Computed values

In$_{2}$AlN$_{3}$ [P3m1, no. 156], N-site O (site 2 of 6), 1 out of 18 | LDA (remark: doubtful: it includes the strain energy of another functional's geometry) | substitution energy: -2.03 eV
Ba$_{2}$InTe$_{4}$ [P2$_{1}$/m, no. 11], Ba-site La (11-fold site), 1 out of 8 | PBEsol (remark: doubtful) | substitution energy: 0.43 eV
La$_{4}$RuZn$_{2}$ [C2/m, no. 12], Ru-site Pd, 1 out of 4 | r2SCAN | substitution energy: -0.51 eV
CsKAgSb [P2$_{1}$/m, no. 11], Sb-site Si, 1 out of 8 | r2SCAN | substitution energy: 2.27 eV
Zr$_{2}$Sn$_{3}$S$_{10}$ [P-3m1, no. 164], Sn-site Bi (site 2 of 2), 1 out of 9 | HSE06+D3(BJ) (remark: doubtful: it includes the strain energy of another functional's geometry) | substitution energy: 1.73 eV
Lu$_{3}$Al$_{5}$O$_{12}$ garnet, Lu-site Y, 1 out of 12 | AM05 (remark: doubtful: it includes the strain energy of another functional's geometry) | substitution energy: -0.25 eV
chalcopyrite cadmium silicon diphosphide, Cd-site Cu, 1 out of 8 | LDA (remark: doubtful: it includes the strain energy of another functional's geometry) | substitution energy: 0.71 eV
LiNi$_{2}$Si [Fm-3m, no. 225], Si-site Ga, 1 out of 8 | r²SCAN+SOC | substitution energy: 0.69 eV
Ta3Al2C [P4132], Hf substituting for Ta, 1 in 12 | PET-OMat-S (machine-learned potential) | substitution energy: -0.14 eV
kyanite (Al$_{2}$SiO$_{5}$), Si-site Be (site 1 of 2), 1 out of 4 | HSE06 (remark: doubtful: it includes the strain energy of another functional's geometry) | substitution energy: 6.87 eV
SiC$_{2}$N$_{4}$ [Pn-3m, no. 224], Si-site Ru, 1 out of 8 | r2SCAN | substitution energy: 6.68 eV
Mg$_{9}$Si$_{5}$ [P6$_{3}$/m, no. 176], Mg-site Ca (4-fold site), 1 out of 18 | PET-MAD-S 1.6 (machine-learned potential) | substitution energy: -0.69 eV
ZrNi$_{2}$Si$_{3}$ [C2/m, no. 12], Si-site Zn (5-fold site), 1 out of 24 | PBEsol (remark: doubtful) | substitution energy: 2.23 eV
Rb2Pt3S4 [Fmmm], Bi substituting for S, 1 in 16 | PBEsol | substitution energy: 1.94 eV
double perovskite strontium aluminum niobate, Al-site Be, 1 out of 4 | SevenNet-l3i5 (machine-learned potential) | substitution energy: 3.92 eV
silicon dioxide (SiO$_{2}$) [C2/m, no. 12], Si-site Pd (site 1 of 2), 1 out of 12 | r2SCAN | substitution energy: 11.71 eV
Hf$_{3}$Zr$_{2}$Ge$_{3}$ [P6$_{3}$/mcm, no. 193], Zr-site Ta, 1 out of 8 | PBEsol | substitution energy: 0.57 eV
FrNa2Cu3P2 [R-3m], Rb substituting for Fr, 1 in 4 | r2SCAN | substitution energy: -0.07 eV
Ti3Ni4 [R-3], Rh substituting for Ni (14-fold site), 1 in 16 | LDA (remark: doubtful: it includes the strain energy of another functional's geometry) | substitution energy: -0.87 eV
bismuth(I) bromide (BiBr) [P-1, no. 2], Bi-site Sn (site 3 of 4), 1 out of 16 | rVV10 (remark: doubtful) | substitution energy: 0.73 eV
TaNb$_{2}$WS$_{8}$ [Pmm2, no. 25], S-site As (next to 1 Nb and 2 Ta), 1 out of 16 | GAM (remark: doubtful: it includes the strain energy of another functional's geometry) | substitution energy: 1.92 eV
BaW$_{4}$O$_{12}$ [Im-3m, no. 229], O-site P, 1 out of 24 | r2SCAN | substitution energy: 6.62 eV
Nb3In [P4/mmm], Hg substituting for In, 1 in 8 | r2SCAN | substitution energy: 0.50 eV
K$_{2}$CuBr$_{3}$ [Pnma, no. 62], Br-site I (site 1 of 3), 1 out of 24 | LDA (remark: doubtful: it includes the strain energy of another functional's geometry) | substitution energy: 0.56 eV